AlAsO3 (R-3), (11-20) facet by r²SCAN+rVV10 → ionisation potential from a semi-local functional 6.90 eV, χ (semilocal DFT) 2.70 eV
Sc2MoO6 (P42/mnm), (110) facet by r2SCAN → ionisation potential from a semi-local functional 7.26 eV, χ (semilocal DFT) 5.13 eV